DFT results

intermetallic MgScPdZn in Imm2 | LDA (remark: doubtful: it includes the strain energy of another functional's geometry) | Sc2PdZn–Mg2PdZn mixing energy (Fm-3m endmembers as reference) -40.53 meV per atom